Zn3Cu2Nb in P4/mmm, #123, (110) surface, 8.0 Å film by r2SCAN+SOC => electronic density of states near the Fermi level (within about 0.2 eV) 0.427 states/eV per atom
IrZr6Te2 in P31m, #157, Hf_Zr center (14-fold site), 1 in 18 by PBEsol => electronic density of states near the Fermi level (within about 0.4 eV) 0.701 states/eV per atom